First-principles data

compound, space group, case, theory, remark, result
S substituting for Ir at the metastable form of the coincidence interface of IrAl(110) with O-terminated α-quartz SiO2(0001), -, "A = 1.27 nm² per solute, coincidence lattice of 10:6 surface meshes, azimuthal rotation 0°, SiO2 strained by 1.4% and -0.6%", PBEsol, "not checked against measurements; an idealized interface, with no sites tried inside the SiO2; the partner has distorted; the clean interface may be only metastable", "solute binding energy at the most stable site relative to a substitutional site in bulk IrAl, negative if bound -4.49 eV"
tetragonal Mo2N, "I41/amd, tetragonal", "vacancy-mediated W diffusion, substituting for Mo, as a complex with a vacant Mo site", RPBE on r²SCAN geometries, "the same calculation in r2SCAN missed its lab check; the host's order may not be its lowest; the perfect host can distort, which makes this less sure; the ideal crystal is unstable in this method; may not be converged with the cell's size; a lower path may be missing", E_a for diffusion at constant c_v 2.74 eV
InF3⁻ formation through loss of neutral C2H4 in DEA to gaseous InF3(C2H4), -, -, PBE0-D3(BJ)//ωB97X-D3(BJ), not checked against measurements, thermochemical threshold E_th(0 K) -1.73 eV
zinc-blende SiGe, F-43m, "P on Ge's site next to interstitial O, an ordered alloy, charge -1, atom: P with 4 Si at 2.28 to 2.39 Å and 1 O at 2.59 Å, part of the defect", r²SCAN ΔSCF, "such values missed their lab check, which had only other elements; one k-point can split like atoms by about 0.3 eV", "P 2p XPS chemical shift vs. P on the Ge site (q = +1) -1.32 eV; P 2p BE shift due to initial-state effects, relative to the P-on-Ge defect at q = +1 -1.32 eV; final-state contribution to the P 2p core-level shift relative to P on the Ge site in charge state +1 0.00 eV"